crystal & system & method & remark & coverage-induced shift of the transition-state energy from its clean-surface value, both relative to the gas phase [eV] \\
\hline
reaction Ru(C6H6)(chd)* → Ru(cyclo[CCHCHCHCHCH])(chd)* + H* on Ru(0001) precovered with 1.3 chd per nm² & 1.59 nm² cell, chd: 1,3-cyclohexadiene & RPBE//rev-vdW-DF2 & the search may have missed a lower arrangement of the layer & 0.55 \\
the reaction MoBr4* → MoBr3* + Br* on Mo(110) precovered with 5.3 I per nm² & 1.12 nm² cell & RPBE//rev-vdW-DF2 & the barrier may be too high, as the path starts above the reactants' lowest state; the layer rearranges into a higher form than its reference, and a lower one may exist; the barrier may be too low, as DFT didn't follow the whole path; the clean surface's value is doubtful & 4.82 \\